DFT results

At the r2SCAN level, a nearest-neighbor Ge$_{Si}$–B$_{Si}$ pair in Si-I (charge -1, C3v symmetry, local vibrational mode: the highest of 2, 2-fold degenerate) shows a Δω$_{harm}$ (¹¹B→¹⁰B at defect B) of 24.5 cm^-1.
At the rev-vdW-DF2//r2SCAN+rVV10 level, AlMe2(OiPr) adsorbed on α-cristobalite SiO2(101) with 2.4 OSiMe3 and 2.4 OH per nm² (coverage 0.61 per nm², intact) (remark: not checked against measurements; distant slab atoms move, so it may depend on the cell's size; one of several forms of this termination; counts from the monomer, though the vapour can be largely dimers) shows an E$_{ads}$ (negative for stable adsorption) of -0.86 eV.